Simulation summary

Within r2SCAN+rVV10, one triplet O2 molecule in amorphous Zr2Al2O7 network (at rest in the lowest-energy site of one cell, centered 1.71 Å from the nearest atom of the pristine glass, shortest O–O contact 2.21 Å) (remark: a learned potential made the glass; the search can miss sites where the gas takes an electron or reacts; the gas is partly an ion, which semilocal DFT favours; some of the gas's spin passes to the glass) is found to have a highest harmonic vibrational wavenumber of the guest in the rigid glass of 1130 cm⁻¹, a harmonic wavenumber ν̃ of the 2nd highest guest mode in a rigid glass matrix of 440 cm⁻¹, a harmonic vibrational frequency of the guest's 3rd highest mode with the glass atoms frozen of 360 cm⁻¹, a rigid-host harmonic frequency ω of guest mode 4 (in descending order of frequency) of 250 cm⁻¹, a rigid-host harmonic frequency ω of guest mode 5 (in descending order of frequency) of 220 cm⁻¹ and a rigid-host harmonic frequency ω of guest mode 6 (in descending order of frequency) of 180 cm⁻¹.